Calculated properties

Task: estimate the HSE06+D3(BJ) result for a neutral S interstitial in PtSnS2Te2 (Pm, #6) (24-atom supercell, elemental reference states) (remark: doubtful: it includes the strain energy of another functional's geometry).
Answer: defect formation energy 0.43 eV